Calculated properties

HSE06 hybrid DFT gives rhombohedral H₄I₄SeSn₄Te₃ (No. 160) a calculated direct band gap of 0.751 eV. HSE06 hybrid DFT gives rhombohedral Ba₃O₉Sc₄ (No. 146) (with the lattice vectors of Sr₃Sc₄O₉) a calculated direct band gap of 5.365 eV. r2SCAN+D3(BJ) predicts that BBr3 (P63/m) (at 8 GPa) has a calculated direct band gap of 3.428 eV. HSE06 hybrid DFT predicts that monoclinic Ca₂O₇Ta₂ (No. 12) has a calculated direct band gap of 6.375 eV.